r2SCAN+rVV10 run on Ge(100)-2×1 with the dangling bond of every dimer atom saturated by one H, etch step (*Ge)2GeF2 + HF(g) + HF(g) → (*Ge)GeF3 + *GeH + HF(g) (HF breaking the Ge-Ge back bond, with a second HF as the proton's relay; once the site has reacted with 1 HF), simulation box with 1.28 nm² in-plane area (remark: this method missed its lab check on barriers; a lower path may exist) finished: reaction barrier measured from the adsorbed initial state = 2.14 eV, TS energy relative to isolated reactants = 1.17 eV, reverse activation barrier with respect to the adsorbed final state = 1.59 eV
ωB97M-V//r2SCAN+rVV10 run on W(CO)₆ adsorbed on monolayer WS₂ (freestanding), molecularly adsorbed at 0.72 per nm² (remark: not checked against measurements) finished: adsorbate binding energy Eb (more negative = stronger binding) = -0.45 eV
DD-r2SCAN run on monoclinic hafnium dioxide in P2₁/c, monoclinic, nearest-neighbor W_Hf–v_O pair, at the O site with 3 Hf neighbors (average distance 2.08 Å), spin moment 3 μB in the -1 charge state and 2 μB in the -2 charge state (remark: the spin is unsure; such values missed their lab check) finished: Franck–Condon energy EFC in final charge state -1, from the ground-state geometry of initial charge state -2 = 1.02 eV, electron–phonon coupling strength (Huang–Rhys factor) in charge state -1, from the geometry of charge state -2 = 33, energy of the effective phonon mode at charge -1, 1D configuration coordinate for the -1/-2 transition = 25 meV, Franck–Condon energy EFC in final charge state -2, from the ground-state geometry of initial charge state -1 = 1.05 eV, electron–phonon coupling strength (Huang–Rhys factor) in charge state -2, from the geometry of charge state -1 = 30, energy of the effective phonon mode at charge -2, 1D configuration coordinate for the -1/-2 transition = 29 meV
PBEsol on HSE06 geometries run on β-Ga2O3 in C2/m, Be on Ga's site next to Si on Ga's site, charge +1, spin 1/2, on the Ga site with 4 O at a mean 1.84 Å and the Ga site with 4 O at a mean 1.84 Å, about Cs symmetry, nucleus: Ga with 4 O at 1.83 to 1.87 Å, 3.37 Å from the atom with the most spin, mean of 2 alike finished: CQ(⁶⁹Ga) = 21.7 MHz, site spin magnetisation (Voronoi-cell integration) = -0.001 electrons
r2SCAN on r2SCAN+rVV10 geometries run on bare AlN (10-10) substrate, surface Al atom (bonded to 4 N; 0.1 Å above the adsorbate-free surface's top heavy atom) beside reacted F2 (split into 2 × F (on Al)), 1.08 nm⁻² coverage (remark: other products may be lower) finished: initial-state Bader charge of Al (no core hole) = 2.38 e, net Bader charge of the core-ionized aluminum atom, core-hole charge included = 2.63 e
r2SCAN-D4//ωB97X-D3(BJ) run on protonolysis reaction Ti(NH₂)I₃(g) + NH₃(g) → Ti(NH₂)₂I₂(g) + HI(g) (remark: the same calculation in ωB97M-V missed its lab check on transition metals' reaction enthalpies) finished: heat of reaction ΔH at 298 K = 59.3 kJ/mol
HSE06 run on Pb2ZrTiO6 in R3m, Ag on Ti's site finished: highest stable defect charge state = 1 e, lowest stable net charge = -3 e
LAK on r2SCAN geometries run on non-crystalline In-Ga oxide of metal composition In:Ga = 3:1, O atom (bonded to 2 In and 2 Ga; 3.96 Å from the defect) at an O vacancy holding two H (charge 0; as two H on metals; the missing O was bonded to 3 In and 1 Ga; nearest metals Ga at 2.1 Å, In at 2.2 Å, In at 2.2 Å, In at 2.3 Å and In at 3.6 Å) (remark: such values missed their lab check; a learned potential made the glass) finished: C_Q(¹⁷O) = 0.91 MHz
LDA on PBEsol geometries run on Ir (iridium) in Fm-3m, cubic, Mg randomly substituted for Ir, defect-to-lattice-site ratio 12.0:100 finished: DOS at EF = 0.86 states/(eV atom)
rev-vdW-DF2 run on single Zr-for-Al substitution in the surface plane of CoAl(110) with mixed Al/Co termination (remark: this method missed its lab check on pure metals) finished: ΔE_sub (Zr from Zr(s), Al to Al(s)) = -0.11 eV, energy of the impurity at this site relative to the same kind of site 4.1 Å deep (negative means more stable here) = -0.98 eV
LAK on r2SCAN geometries run on non-crystalline In-Ga oxide of metal composition In:Ga = 2:1, Ga atom (neighbours O at 1.88, 1.94, 1.98 and 2.04 Å; H at 1.67 Å; nearest metal In at 3.17 Å; 1.67 Å from the defect) at an O vacancy holding one H (charge -1; as H on metal; the missing O was bonded to 3 In and 1 Ga; nearest metals In at 1.9 Å, Ga at 2.1 Å, In at 2.1 Å, In at 2.6 Å and In at 3.3 Å) (remark: such values missed their lab check; a learned potential made the glass; the structure isn't a minimum in HSE06; it may ionize in a larger cell; metals trap two of the electrons, and in HSE06 such forms are almost never as stable as charge +1; the sign means little, as η is near 1) finished: gallium-71 quadrupolar coupling C_Q = 22.2 MHz, quadrupole asymmetry parameter η = 0.91
HSE06 on r2SCAN+rVV10 geometries run on polar orthorhombic (Pca21) Hf0.75Zr0.25O2 with Sc on 12.5% of the cation sites and compensating vacancies on 3.12% of the O sites, stress-free, one quasi-random Hf21Zr7Sc4O62 cell, lowest unconstrained path found for polarization reversal in 32 formula units finished: calculated electronic band gap (at the transition state) = 5.49 eV
r2SCAN-D4//ωB97X-D3(BJ) run on intermediate formed en route from IrCl(CO)₃ and Si₂Cl₆ to Ir(SiCl₃)(CO)₃ and SiCl₄ in the gas phase, on the singlet surface, with no reacting bonds present except the existing Ir–Cl and the new Ir–Si (remark: not checked against measurements) finished: ΔH_298 with respect to the isolated reactants = -97.3 kJ/mol
HSE06 on r2SCAN+rVV10 geometries run on polar orthorhombic (Pca21) ZrO2 with Mg on 3.12% of the cation sites and Nb on 6.25% of the cation sites, stress-free, one quasi-random Zr29Nb2MgO64 cell, lowest unconstrained path found for polarization reversal in 32 formula units finished: calculated electronic band gap (at the transition state) = 4.80 eV
PBE0-D4//rev-vdW-DF2 run on solid C8H24B2N2 (SMILES CC(C)(C)[NH+]1[BH2-][NH+](C(C)(C)C)[BH2-]1), molecular crystal, space group Pbca, Z = 4 (remark: the same calculation in rev-vdW-DF2 missed its lab check on differences between like compounds) finished: sublimation energy at 0 K without ZPE = 80.6 kJ/mol, enthalpy change on sublimation at 298 K = 76.4 kJ/mol, D4 dispersion contribution to the static sublimation energy = 78.5 kJ/mol
LAK on r2SCAN geometries run on non-crystalline In-Ga oxide of metal composition In:Ga = 1:2, O atom (bonded to 1 In and 2 Ga; 3.19 Å from the defect) at an O vacancy holding two H (charge 0; as two H on metals; the missing O was bonded to 3 Ga; nearest metals Ga at 1.9 Å, Ga at 2.3 Å, Ga at 2.7 Å, Ga at 3.0 Å and Ga at 3.3 Å) (remark: such values missed their lab check; a learned potential made the glass; includes a lasting rearrangement of the glass) finished: C_Q(¹⁷O) = 5.61 MHz